Computed values

r2SCAN+rVV10 with HSE06 band edges predicts that monolayer α-In2Se3 (octahedral In down) on Bi(01-12) (remark: this method failed a lab check: a barrier's change between two contacts, against spectra) has an Ec − EF at the interface of -0.424 eV and an EF − Ev at the interface of 1.96 eV.

r2SCAN+rVV10 with HSE06 band edges gives LaN(100) (Fm-3m) with a Ti3O(0001) (P-31c) overlayer (remark: this method failed a lab check: a barrier's change between two metals on one substrate) an Ec − EF at the interface of -0.633 eV and an EF − Ev at the interface of 1.27 eV.

r2SCAN+rVV10 with HSE06 band edges gives ScBO3(10-14) (R-3c) with a TaSb2(10-1) (C2/m) overlayer (remark: this method failed a lab check: a barrier's change between two metals on one substrate) an Ec − EF at the interface of 3.26 eV and an EF − Ev at the interface of 3.05 eV.

r2SCAN+rVV10 with HSE06 band edges predicts that Ta2O5(100) (C2/c) with a Mo5Ge3(101) (I4/mcm) overlayer (remark: this method failed a lab check: a barrier's change between two metals on one substrate) has an Ec − EF at the interface of 0.730 eV and an EF − Ev at the interface of 3.96 eV.

r2SCAN+rVV10 with HSE06 band edges predicts that MoSe2 monolayer/CuZn(110) (remark: this method failed a lab check: a barrier's change between two contacts, against spectra) has an Ec − EF at the interface of 0.594 eV and an EF − Ev at the interface of 1.21 eV.

r2SCAN with HSE06 band edges predicts that an Ag contact on BAs(110) (remark: this method failed a lab check: a barrier's change between two contacts on one III–V crystal; this method failed a lab check: a barrier's change between two nitrides or other such compounds on Si or Ge) has an Ec − EF at the interface of 1.42 eV and an EF − Ev at the interface of 0.341 eV.

r2SCAN+rVV10 with HSE06 band edges predicts that MgPdF6(01-12) (R-3) with a Nb(110) (Im-3m) overlayer (remark: this method failed a lab check: a barrier's change between two metals on one substrate) has an Ec − EF at the interface of 0.857 eV and an EF − Ev at the interface of 3.38 eV.

r2SCAN+rVV10 with HSE06 band edges predicts that PtS2 monolayer/PtTe2 (remark: this method failed a lab check: a barrier's change between two contacts, against spectra) has an Ec − EF at the interface of 0.516 eV and an EF − Ev at the interface of 2.13 eV.